Simulation summary

According to RPBE, diffusive transport of zinc along the Rh(111)/TiN(111) coincidence interface (TiN terminated by Ti) (domain-matched at 16:13 surface unit cells, 13.9° twist, TiN carrying strains of -0.4% and -0.4%) (remark: the same calculation in r2SCAN missed its lab check; an idealized interface; metastable, as the host can rebuild around the defect) has an energy of the pair of substitutional Zn and a vacancy on Rh sites above the most stable state of Zn there of 1.31 eV.